{"formula": "bare Cu(111)", "case": "reaction HfCp(NMe2)3 → Hf(C5H5)(NMe2)2* + NMe2* (HfCp(NMe2)3 = (cyclopentadienyl)tris(dimethylamido)hafnium) at a full inhibitor layer of thiophene (bound by thiophene → C4H3S* + ½ H2; 4.7 per nm²), less one molecule per cell,, 1.48 nm² cell, gas at 10 Pa", "xc": "transition-state theory on r²SCAN+rVV10", "remark": "not checked against measurements; a surface atom is drawn up, over an unknown barrier; an unconfirmed saddle; the inhibitors move aside, over an unknown barrier; with estimated vibrations", "log10 of the first-order pre-exponential factor for reaction of the adsorbed species in s⁻¹ at 250 °C": 9.8, "log k (base 10, k in s⁻¹) for the surface reaction from the adsorbed state at 250 °C": -11.2}